Computed values

## MnAu4Al2 (space group I4/mmm)
r2SCAN meta-GGA results
mean Bader charge (Mn): 0.99 e
mean Bader charge (Au): -1.19 e
mean Bader charge (Al): 1.89 e

## Ca3Si4 (space group Immm)
r2SCAN meta-GGA results
mean Bader charge (Ca): 1.33 e
mean Bader charge (Si): -1.00 e